DFT results

According to SevenNet-l3i5 (machine-learned potential), Ru2RhNi2Al5 (R-3m) has a volume of 13.0 Å³ per atom.
According to DFT-LDA, COS (R3m) has a calculated band gap of 4.20 eV.
According to PET-OMat-S (machine-learned potential), TiTaCo3Ag (R3m) has a volume of 13.9 Å³ per atom.
At the MS-B86bl level, BaIr2BAs (I4mm) (+1.8% shear strain between [110] and [001]) shows a density of states within about 0.2 eV of the Fermi level of 0.277 states/eV per atom, an energy relative to the unstrained cell of 0.779 meV/atom and a shear stress of 0.716 GPa.
According to PET-OMat-S (machine-learned potential), Sc4Ni (I4/m, tetragonal) has a lowest optical phonon at the zone centre (negative if imaginary) of 68.94 cm⁻¹.
At the MACE-MPA-0 (machine-learned potential) level, VFe4AlSi2 (R-3m) (R-3m order with 50% unlike pairs) shows an elastic Debye temperature of 649.6 K.
According to r2SCAN meta-GGA, MgZrAu (P4/nmm, tetragonal) has a bulk modulus of 76 GPa.
At the r2SCAN meta-GGA level, ordered ZrPbS3.5Se0.5 (Cm, monoclinic) (at 4 GPa) shows a density of 5.351 g/cm³, a mean distance to the nearest neighbour of 2.536 Å and a mean distance from the Pb site to its 6 nearest neighbours of 2.736 Å.
At the LAK level, Co4PdFe (Pmm2) (remark: doubtful: it includes the strain energy of another functional's geometry) shows an energy of formation of 0.06 eV per atom.
According to HSE06 hybrid DFT, beryllium diphosphide (P2_1/c, monoclinic) has a shortest distance from Be to its first shell of neighbours of 2.121 Å and a longest distance from Be to its first shell of neighbours of 2.224 Å.
At the DFT (PBEsol) level, Au4Pd4Ge (I4/mmm, tetragonal) shows an elastic constant C33 of 196.2 GPa, an elastic constant C44 of 46.97 GPa, a Poisson's ratio (Hill average) of 0.400, a longitudinal speed of sound in a polycrystal of 3.859 km/s, a transverse speed of sound in a polycrystal of 1.577 km/s and an elastic Debye temperature of 211.9 K.
At the DFT (PBEsol) level, BaPtBiO6 (P312, trigonal) (remark: doubtful: the average over energy may be far from the value at the Fermi level itself, and can even change the other way) shows a density of states within about 0.4 eV of the Fermi level of 0.604 states/eV per atom.
According to DFT (PBEsol), Sr3Ru2O7 (I4/mmm) has a calculated band gap of 0.00 eV.
According to DFT (PBEsol), CuY2PSe2 (I-4m2, tetragonal) has a mean electron mass of 1.10 electron masses.
At the HSE06 hybrid DFT level, Hf2PtNi3Al2 (P3m1) (remark: doubtful: it includes the strain energy of another functional's geometry) shows an energy of formation of -0.85 eV per atom.
At the HSE06+D3(BJ) level, C4H4GaI3N2 (P-1, triclinic) (remark: doubtful) shows a hole mass (harmonic mean over directions) of 1.980 m_e.
According to DFT-LDA, Mg3LiAg2 (P4/mmm, tetragonal) has a density of states within about 0.2 eV of the Fermi level of 0.324 states/eV per atom.
At the r2SCAN meta-GGA level, Hf5MoCo4 (P4/mmm, tetragonal) (+4.5% shear strain between [100] and [001]) shows a mean distance to the nearest neighbour of 2.717 Å, a shortest distance from Hf to its first shell of neighbours of 2.692 Å and a longest distance from Hf to its first shell of neighbours of 3.371 Å.
At the HSE06 hybrid DFT level, Ti2Co3NiSiGe3 (P1) (+1% uniaxial strain along [100]) shows a density of states within about 0.2 eV of the Fermi level of 0.417 states/eV per atom, an energy relative to the unstrained cell of 1.103 meV/atom and a uniaxial stress, positive in tension of 2.454 GPa.
According to HSE12s, Co4RhNiAl6 (Imm2, orthorhombic) (+0.5% uniaxial strain along [001]) has a calculated band gap of 0.00 eV.
According to DFT-LDA, MnCo4Pd4 (I4/mmm, tetragonal) has a density of states within about 0.2 eV of the Fermi level of 1.067 states/eV per atom, a spin polarisation near the Fermi level of -51.27 % and a largest spin moment on one atom of 3.296 μB.
According to B3PW91, Sc2SnGeO5 (P3m1, trigonal) has a calculated smallest direct gap of 0.884 eV.
At the QSGW level, LaSH (P-6m2) shows a calculated band gap of 3.38 eV.
At the DFT (PBEsol) level, PdAu6Ga (I4/mmm) shows a volume of 16.5 Å³ per atom.